Calculated properties

formula & symmetry & system & theory & result \\
\hline
Co$_2$GaScY & #44 & - & r²SCAN & log moment slope with log volume 3.36; hydrostatic bulk modulus 93.6 GPa \\
As$_2$O$_8$SrTi & #147 & - & HSE & computed least direct gap 4.52 eV; computed band gap with spin-orbit coupling 4.30 eV \\
S$_5$Sr$_2$Te$_2$ & #2 & - & HSE & computed band gap 1.1 eV \\
Al$_5$IrLa & #123 & - & r²SCAN & electrons per atom (filled shells, Al 3p) 2.0; band centre from the Fermi level (filled shells, Al 3p) -3.33 eV \\
gadolinium bromide tungstate & #2 & Mössbauer signal from 155Gd nuclei & r²SCAN & mean isomer shift against a source in SmPd3 0.58 mm/s \\
Cs$_2$GdNaP$_2$ & #72 & - & r2SCAN+rVV10 & energy above hull 0.0 meV/atom; cohesive energy 3.22 eV/atom; density 4.21 g/cm³ \\
GaAlBr4 & Pnna & - & r2SCAN+rVV10 & distance to the next valence band 0.00 eV \\
iron monoaluminide & #123 & - & r²SCAN & states at the Fermi level per eV per atom of its element (Fe 3d) 0.71; states at the Fermi level per eV per atom of its element (Al 3p) 0.19 \\
HgPdSm & #189 & - & r²SCAN & mean Bader basin volume (Sm) 18.9 Å³; mean Bader basin volume (Pd) 22.5 Å³; mean Bader basin volume (Hg) 25.1 Å³ \\
CeK$_4$N$_8$Pa$_3$ & #166 & - & r²SCAN & magnetisation 0.036 T; spin polarisation at Fermi level -64 % \\
CNTh & #12 & - & r²SCAN & nearest neighbours (C–C) 1.25 Å; nearest neighbours (Th–N) 2.36 Å \\
CaO$_5$Sn$_2$ & #63 & - & r²SCAN & hole mass (along c) 1.6 m_e; hole mass (along a) 12 m_e \\
SbSc$_4$SnTe$_2$ & #10 & - & r2SCAN+rVV10 & field gradient Vzz (Sb) 0.44 ×10²¹ V/m²; field gradient's asymmetry (Sb) 0.21; quadrupole coupling size (Sb) 5.83 MHz; highest NQR line (Sb) 1.73 MHz \\
CoLa$_2$NaO$_6$ & #14 & - & r2SCAN+U & mean Bader charge (Na) 0.86 e; mean Bader charge (La) 2.17 e; mean Bader charge (Co) 1.79 e; mean Bader charge (O) -1.16 e \\
Hf2CuZn3 & Pmm2 & - & r²SCAN & interband ε2 (3 eV) 9.9; interband ε2 (5 eV) 11 \\
ZrGeTeSe3 & Cmc21 & - & r2SCAN+rVV10 & mean electron effective mass 0.52 electron masses \\
In$_5$LaMg & #123 & - & r²SCAN & interband ε2 (3 eV) 9.5; interband ε2 (5 eV) 4.7 \\
BiCuIrO$_6$ & #7 & Mössbauer signal from 193Ir nuclei & r²SCAN & isomer shift against Ir metal (Ir) 0.15 mm/s \\
AuCuRhSc & #47 & - & r²SCAN & interband ε2 (3 eV) 19; interband ε2 (5 eV) 7.2 \\
Ac$_2$S$_5$Sr$_2$ & #64 & - & r2SCAN+rVV10 & mean Bader basin volume (Sr) 19.5 Å³; mean Bader basin volume (Ac) 23.1 Å³; mean Bader basin volume (S) 31.0 Å³ \\
Br$_8$KPu$_2$Tl & #10 & - & r2SCAN+rVV10 & net magnetic moment 0.0 μB per atom \\
GaMoRh$_6$ & #123 & - & r²SCAN & colour CIELAB (L*) 88; colour CIELAB (a*) -2; colour CIELAB (b*) 1; colour CIELAB (C*) 2 \\
Ga$_2$IrRuSr & #119 & - & r²SCAN & electrons per atom (filled shells, Ga 4p) 2.3; band centre from the Fermi level (filled shells, Ga 4p) -2.50 eV \\
lanthanum zinc titanate & #14 & - & r²SCAN & formation energy -3.3 eV per atom \\